DFT results

homogeneous gas-phase protolytic reaction between MoCl₅ and CH₃OH producing Mo(CH₃O)Cl₄ and HCl by CCSD(T)//ωB97X-D3(BJ) (remark: the same calculation in ωB97M-V missed its lab check on transition metals' reaction enthalpies) → reaction enthalpy at 298 K -45.4 kJ/mol
Mg-for-Ru substitution at the Σ5 (310)[001] symmetric tilt grain boundary in RuAl of CsCl type, substituting for Ru 3.2 Å from the boundary plane, one solute atom per 0.84 nm² by r²SCAN (remark: not checked against measurements) → segregation energy from a substitutional site in bulk RuAl (negative if bound) 0.09 eV
Sn in place of one Ir atom 2.2 Å below the stepped Ir(211) surface by RPBE on rescaled rev-vdW-DF2 geometries (remark: the same calculation in rev-vdW-DF2 missed its lab check on pure metals) → substitution energy (Sn taken from solid α-Sn, Ir returned to solid Ir) 0.48 eV, segregation energy (from the like site 4.6 Å deep, negative if this site is favored) -0.41 eV
melt-quenched amorphous InGaZnO₄ (quench rate 270 K/ps), O atom (bonded to 3 In and 1 Zn at 1.98 to 2.35 Å), defect-free, quenched sample 2 by r²SCAN (remark: such values missed their lab check; a learned potential made the glass) → quadrupole coupling C_Q of ¹⁷O 2.76 MHz, field-gradient asymmetry η 0.88
the gas-phase ion-pair formation e⁻ + CrBr3 → CrBr2⁺ + Br⁻ + e⁻ by ωB97M-V//ωB97X-D3(BJ) (remark: not checked against measurements) → thermochemical threshold energy at 0 K 8.40 eV
H/Si(110) surface, H-covered everywhere but the reaction site, reaction SiH3CH3(g) → SiH2CH3* + H* (dissociative adsorption; SiH2CH3 goes to the Ge atom and H to the Si atom) at two bonded surface atoms (bare Si and bare Ge), 1.25 nm² cell by r2SCAN+rVV10 (remark: this method missed its lab check on barriers) → activation barrier (from the adsorbed state) 0.47 eV, transition-state energy (relative to the separated reactants) -0.06 eV, reverse barrier 2.05 eV, overall barrier (largest rise from any state to a later one) 0.47 eV
Si(111) with one H on each top Si atom, etch step (*Si)3SiCl + HCl(g) → (*Si)2SiCl2 + *SiH (HCl breaking the Si-Si back bond), 1.15 nm² cell by r2SCAN+rVV10 (remark: not checked against measurements) → adsorption energy before reaction (negative if bound) -0.18 eV
rs-GaN doped with 12.5 cat.% Mg and compensated by V_N on 4.17% of the N sites, stress-free, one quasi-random Ga42Mg6N46 cell by HSE06 on r2SCAN+rVV10 geometries (remark: the same calculation in r2SCAN+rVV10 missed its lab check) → energy relative to the wurtzite phase 662.8 meV per formula unit
H₂(ads) → 2 H(ads) on Rh(111) with 11.9 preadsorbed O atoms per nm², 1.01 nm² cell by RPBE//rev-vdW-DF2 → reverse activation barrier from the separately adsorbed products 0.41 eV, energy of the transition state relative to the gas-phase reactant 0.33 eV, energy of the transition state less that on the clean surface, both relative to the gas 0.52 eV
aminated m-HfO₂(001) with 3.8 bridging NH₂/nm² and 3.8 bridging OH/nm², Mo atom (in ClMoO2; bonded to 2 O and Cl, and to 2 O and N of the surface) of the adsorbed product of the step N-H* + MoO2Cl2 → N-MoO2Cl* + HCl, coverage 0.95 per nm² by r2SCAN on r2SCAN+rVV10 geometries (remark: the surface is metastable, as it has a lower form; the product may have lower forms) → Bader charge of Mo (ground state) 2.61 e
gas-phase bond cleavage of the PbH cation yielding Pb + H⁺ by ωB97M-V//ωB97X-D3(BJ) (remark: not checked against measurements; an atom's spin-orbit lowering may be too small) → dissociation energy at 0 K 8.19 eV
bcc tungsten (110) surface beneath a thin SiOCH film quenched from the melt, layer of 51 atoms per nm², mean of 2 samples, 114 Å² surface cell by PBEsol+SOC + Boltzmann transport (remark: the same calculation in r2SCAN missed its lab check; a learned potential made the layer) → diffuseness 1 - p of electron scattering (share of drift momentum lost, 0 if specular) 0.680, added resistivity times thickness per surface of a thick film (averaged over current directions) 10.72 μΩ cm nm, added resistivity times thickness per surface of a thick film (current along [001]) 12.47 μΩ cm nm, added resistivity times thickness per surface of a thick film (current along [1-10]) 8.98 μΩ cm nm
the reaction COH* → CO* + H* on W(110) by r2SCAN+rVV10//rev-vdW-DF2 (remark: the same calculation in rev-vdW-DF2 missed its lab check) → activation barrier from the adsorbed reactant 1.03 eV
Si at the Ru(0001)/N-terminated wurtzite AlN(0001̄) coincidence interface, one solute atom per 0.76 nm², matched at 4:3 surface cells, rotated by 30°, AlN strained by 0.5% and 0.5% by RPBE (remark: the same calculation in r2SCAN missed its lab check; an idealized interface, with no sites tried inside the AlN; includes a transfer of charge that parted faces wouldn't have) → Rice-Wang change in the work of separation per solute atom (negative if embrittling) (solute on the AlN fracture surface) -2.22 eV
non-crystalline Si₃N₄ with 4.3 surface NH₂ and 4.3 surface NH per square nanometer, Mo(CO)6 adsorbed on a full inhibitor layer of butanoic acid (bound by nPrCOOH + NH2* → C4H7O2* + NH3; 4.3 per nm²), 1.16 nm² cell, gas at 10 Pa by transition-state theory on rev-vdW-DF2//r2SCAN+rVV10 (remark: not checked against measurements; one patch of a glass that a learned potential made; the slab has a lower form; with estimated vibrations) → log10 of the equilibrium fractional coverage by the intact molecule, ignoring reactions (250 °C) -9.6
gas-phase dissociation Mn(MeCp)(CO)⁺ → Mn(MeCp) + CO⁺ by ωB97M-V//ωB97X-D3(BJ) (remark: not checked against measurements) → dissociation energy at 0 K 8.88 eV